Computed values

## ordered Hf0.5Zr0.5O2 (Pc), Ta-N pair (Ta(Hf)–N(O)), polar orthorhombic phase, Hf and Zr in alternate (001) planes, charge +2, on the O site with 2 Hf at 2.04 to 2.13 Å and 1 Zr at 2.17 Å, atom: N with 1 O at 1.55 Å, 1 Ta at 2.13 Å, 1 Hf at 2.18 Å and 1 Zr at 2.33 Å, part of the defect
r2SCAN ΔSCF results
remark: such values missed their lab check
core-level N 1s binding-energy shift (relative to N on O's site at charge -1): 3.16 eV
initial-state part of the N 1s shift (relative to N on O's site at charge -1): 2.91 eV
final-state (screening) part of the N 1s shift (relative to N on O's site at charge -1): 0.25 eV

## Al0.25Ga0.75N capped with Si3N4 on its polar surfaces, N atom (bonded to 3 Si at 1.66 to 1.85 Å; 1.7 Å from the defect's centre; 3.6 Å into the amorphous Si3N4 from the interface at the N face (000-1) of Al0.25Ga0.75N) at a Si dangling bond (backed by three N) (charge +1; 4.9 Å into the amorphous Si3N4 from the interface at the N face (000-1) of Al0.25Ga0.75N) in a stack
r2SCAN ΔSCF on HSE06 geometries results
remark: atoms' shifts narrowly missed their lab check; one small model of the interface; includes this model's interface dipole
core-level N 1s binding-energy shift (relative to the mean line inside the Al0.25Ga0.75N without the defect): 1.23 eV

## hydroxylated monoclinic HfO2 (-111) facet with 2.3 terminal OH and 2.3 μ-OH groups per nm², N atom (in C7H11HfN; bonded to 2 C and Hf, and to Hf of the surface) of the adsorbed product of the step O-H* + O-Hf(C5H5)(NMe2)2* → (O)2Hf(C5H5)(NMe2)* + HNMe2 (earlier: HfCp(NMe2)3 binds at O-H and loses NMe2 as HNMe2), surface coverage 0.76 nm⁻²
HSE06 ΔSCF on r2SCAN+rVV10 geometries results
remark: not checked against measurements; the product may have lower forms
core-level N 1s binding-energy shift (relative to N bonded to 2 C and Hf in gaseous HfCp(NMe2)3, a mean over 3 such atoms): 0.29 eV

## bare Co(0001), N atom (in C5H16NSi2; bonded to H and 2 Si, and to Co of the surface) of reacted SiMe3(NHSiMe3) (split into C5H16NSi2 (on Co) and CH3 (on Co)), coverage 0.68 per nm²
r2SCAN ΔSCF on r2SCAN+rVV10 geometries results
remark: not checked against measurements; other products may be lower
core-level N 1s binding-energy shift (relative to N bonded to H and 2 Si in gaseous SiMe3(NHSiMe3), after adding the adsorbate-free surface's work function): -0.34 eV
initial-state part of the N 1s shift (relative to N bonded to H and 2 Si in gaseous SiMe3(NHSiMe3), after adding the adsorbate-free surface's work function): 2.26 eV
final-state (screening) part of the N 1s shift (relative to N bonded to H and 2 Si in gaseous SiMe3(NHSiMe3), after adding the adsorbate-free surface's work function): -2.60 eV